First-principles data

1. rutile TiO2/ZrO2 (001) superlattice, alternating 2 and 2 cation planes, relaxed to zero stress, space group I-4, ideal rutile axes with a ≤ b, single-domain response at constant strain and 0 K: r2SCAN+rVV10 with PBEsol's Born charges and ε∞ (remark: this method missed its lab check; undoped rutile TiO2 comes out much too soft) average static dielectric constant 76.3, out-of-plane εs 61.3, static dielectric constant along a 83.7, static permittivity εb 83.7, static k value in the c direction 61.3
2. t-phase ZrO2 (P42/nmc) with 3.12% Ca (cation-site basis) and 1.56% compensating O vacancies (O-site basis), epitaxial constraint: polar phase (111), biaxial strain 0%, orientation of lowest energy for this phase, 1 SQS, Zr31CaO63: r2SCAN (remark: the same calculation in r2SCAN+rVV10 missed its lab check) mean static k value at fixed strain 54.1, out-of-plane static dielectric constant (constant strain, fourfold axis ~55° from the surface normal) 52.1, smallest principal static relative permittivity, strain-clamped 19.6, middle eigenvalue of the static dielectric tensor at fixed strain 69.7, largest principal static dielectric constant at fixed strain 72.9